amorphous HfO2 with 6.7 OH per nm², Hf atom (bonded to 4 Cl, and to 2 O of the surface) of intact adsorbed HfCl4, coverage 0.84 per nm²
functional: r2SCAN ΔSCF on r2SCAN+rVV10 geometries
remark: its lab check passed, but had no case like this; one small patch, and a learned potential made the glass; less sure for a transition metal in a compound
core-level Hf 4f7/2 binding-energy shift (relative to the substrate's own line): 1.24 eV
initial-state part of the Hf 4f7/2 shift (relative to the substrate's own line): 1.03 eV
final-state (screening) part of the Hf 4f7/2 shift (relative to the substrate's own line): 0.21 eV